Computed values

- atomic I adsorbed on δ-Ni2Si(100) (indexed with b < a < c, Ni termination) pre-dosed to 2.9 PF3 per nm², supercell area of 1.05 nm²: RPBE//rev-vdW-DF2 (remark: the same calculation in rev-vdW-DF2 missed its lab check on clean surfaces) ΔE_ads (negative for stable adsorption) -2.17 eV, ΔE_ads relative to the clean surface (positive = weaker adsorption) 0.37 eV
- W(CO)6 adsorbed on hydroxylated m-HfO2(001), 7.6 bridging OH nm⁻², adsorbed as the whole molecule, 0.95 per square nanometre: ωB97M-V//r2SCAN+rVV10 (remark: not checked against measurements) binding energy to the surface (negative if bound) -0.81 eV
- MoF5 adsorbed on Mo(110) precovered with 14.3 Zn per nm², 1.12 nm² cell: r2SCAN+rVV10//rev-vdW-DF2 (remark: the same calculation in rev-vdW-DF2 missed its lab check on clean surfaces) ΔE_ads (negative for stable adsorption) -1.97 eV
- O2 adsorbed on Ru(0001) precovered with 3.1 Me-amd per nm², 1.59 nm² cell, Me-amd: N,N'-dimethylacetamidinate: r2SCAN+rVV10//rev-vdW-DF2 (remark: the same calculation in rev-vdW-DF2 missed its lab check on clean surfaces) ΔE_ads (negative for stable adsorption) -2.59 eV
- RhH(CO)4 on Rh(111) with 6.0 preadsorbed NH per nm², supercell area of 1.01 nm²: rev-vdW-DF2 (remark: this method missed its lab check on clean surfaces; a bond is so stretched that an adsorbate may be little more than its pieces; the layer rearranges into a higher form than its reference, and a lower one may exist; an adsorbed state may be short-lived; it may split as it lands) ΔE_ads (negative for stable adsorption) -2.93 eV, ΔE_ads relative to the clean surface (positive = weaker adsorption) 0.81 eV
- CH3CH(CH3)OH on Ir(111) with 7.8 preadsorbed CO per nm², supercell area of 1.03 nm²: optB88-vdW//rev-vdW-DF2 (remark: the same calculation in rev-vdW-DF2 missed its lab check on clean surfaces; the layer rearranges into a higher form than its reference, and a lower one may exist) ΔE_ads (negative for stable adsorption) -0.63 eV, ΔE_ads relative to the clean surface (positive = weaker adsorption) 0.29 eV
- F2 on bare C-type (bixbyite) In2O3(111), adsorbed as the whole molecule, 0.56 per square nanometre: ωB97M-V//r2SCAN+rVV10 (remark: not checked against measurements; at best metastable, as a reacted form is lower in r2SCAN+rVV10) binding energy to the surface (negative if bound) 0.22 eV
- Ni(PF3)4_ad on the NiSi(111) facet terminated by both Ni and Si in the presence of 7.8 preadsorbed nickel atoms per nm², supercell area of 1.54 nm²: optB88-vdW//rev-vdW-DF2 (remark: the same calculation in rev-vdW-DF2 missed its lab check on clean surfaces; an adsorbed state may be short-lived) ΔE_ads (negative for stable adsorption) -0.99 eV